{"compound": "SiH3CH3 adsorbed on Si-terminated PtSi(011) (axes b < a < c) with 17.7 Pt per nm² adsorbed beforehand", "system": "A = 1.58 nm²", "method": "optB88-vdW//rev-vdW-DF2", "remark": "the same calculation in rev-vdW-DF2 missed its lab check on clean surfaces; an adsorbed state may be short-lived; it may split as it lands", "adsorption energy (negative if bound) [eV]": -0.47, "change in adsorption energy from the clean surface (positive if weaker) [eV]": -0.09}